First-principles data

LiSbF2Br2 [Pmn21]; DFT-PBEsol; mean atomic volume 20.0 Å³/atom